PBE gives a neutral Ti vacancy defect (VTi) (site 4 of 5) in Hf₂Ti₅IrSi₈ (Pm) (32-atom simulation cell, with respect to the elemental phases) (remark: doubtful: it includes the strain energy of another functional's geometry) a formation energy of 2.1 eV.